Computed values

Compound	System	Theory	Remark	Result
α-quartz SiO2(10-10) with a vicinal OH density of 7.6 per nm²	band of the O-H stretch of weakly hydrogen-bonded OH bonded to Si (3 modes per cell) at the reacting site before the step O-H* + HfCl4 → O-HfCl3* + HCl, cell covering 1.3 square nanometres	r2SCAN+rVV10	not checked against measurements	out-of-plane IR intensity per cell 27 km/mol
InGaZnO4 (amorphous, surface OH: 6.9 nm⁻²)	band of the O-H stretch of hydrogen-bonded OH bonded to two Zn (one mode per cell) at the reacting site before the step O-H* + O-SiH2(NHtBu)* → (O)2SiH2* + tBuNH2 (earlier: SiH2(NHtBu)2 binds at O-H and loses NHtBu as tBuNH2), cell covering 1.2 square nanometres	r2SCAN+rVV10	not checked against measurements; one small patch, and a learned potential made the glass	out-of-plane IR intensity per cell 19 km/mol
bare Ru(0001)	band of the C-O stretch of CO bonded to W (mixed with the C-O stretch of CO bonded to Ru; the lower in wavenumber of 2 such; one mode per cell) at the reacting site after the step W(CO)5* → W(CO)4* + CO* (earlier: W(CO)6 dissociates at its bond to CO), 1.0 nm² cell	r2SCAN+rVV10	not checked against measurements; the product may have lower forms	out-of-plane IR intensity per cell 68 km/mol
hydrogen-terminated silicon (100)-(2×1) with one hydrogen atom at each end of every dimer	band of the C-N stretch of N bonded to C and Mo (mixed with the rock of CH3 bonded to C; skeletal bend at C bonded to three C and N; the 2nd highest in wavenumber of 3 such; one mode per cell) at the reacting site after the step Si-H* + Mo(NtBu)2(NMe2)2 → Si-Mo(NtBu)2(NMe2)* + HNMe2, cell covering 1.2 square nanometres	PBEsol	not checked against measurements; the product may have lower forms; rough, from few k-points	I_IR per cell (in-plane, x + y) 230 km/mol
hydroxyl-terminated monoclinic HfO2(-111) with 2.3 terminal and 2.3 bridged OH per nm²	band of the Hf-F stretch of F bonded to Hf and Mo (the higher in wavenumber of 2 such; 2 modes per cell) at the reacting site before the step O-MoF5* + H2O → O-MoF4(OH)* + HF (earlier: MoF6 binds at O-H and loses F as HF), cell covering 1.3 square nanometres	PBEsol	not checked against measurements; other bonds also changed, which the equation doesn't show; less sure, as it couples to atoms that were held	out-of-plane IR intensity per cell 45 km/mol
β-Si3N4(0001) covered with NH2 (6.0 nm⁻²) and NH (6.0 nm⁻²)	band of the bend of CH bonded to two C and Ru (mixed with the C-C stretch of CH bonded to two C and Ru; the 2nd highest in wavenumber of 4 such; one mode per cell) at the reacting site after the step N-H* + Ru(EtCp)(dmpd) → N-Ru(EtCp)* + Hdmpd (dmpd = 2,4-dimethylpentadienyl), cell covering 1.5 square nanometres	r2SCAN+rVV10	not checked against measurements; the product may have lower forms	out-of-plane IR intensity per cell 0.8 km/mol
bare (110)-oriented Mo	band of the antisymmetric C-H stretch of CH3 bonded to Ga (2 modes per cell) at the reacting site after the step GaMe3 → GaMe2* + Me*, cell covering 1.1 square nanometres	rev-vdW-DF2	not checked against measurements; the product may have lower forms	out-of-plane IR intensity per cell 0.5 km/mol
bare (111)-oriented Ir	band of the skeletal bend at N bonded to two C and two Ir (mixed with the skeletal bend at Ir bonded to 9 Ir and N; antisymmetric Ir-N stretch of N bonded to two C and two Ir; the 2nd highest in wavenumber of 3 such; one mode per cell) at the reacting site after the step Hf(NMe2)4 → Hf(NMe2)3* + NMe2*, cell covering 1.0 square nanometres	PBEsol	not checked against measurements; the product may have lower forms	out-of-plane IR intensity per cell 0.0 km/mol